Calculated properties

low-density a-InGaZnO4 model with ρ = 4.75 g·cm⁻³, O atom (bonded to 1 In and 3 Ga; to 1 In and 2 Ga without the defect; 2.75 Å from the defect) at an O vacancy holding two H (charge 0; as two H on metals; the missing O was bonded to 2 In, 1 Ga and 1 Zn; nearest metals Zn at 2.0 Å, Ga at 2.4 Å, In at 2.5 Å, In at 2.5 Å and Ga at 3.3 Å); r²SCAN (remark: not checked against measurements; a learned potential made the glass; with the core hole its sign may differ); initial-state O 1s core-level shift (CLS) from the mean O binding energy in the defect-free film: -0.11 eV; defect-induced initial-state shift in the O 1s binding energy of the same atom: -0.18 eV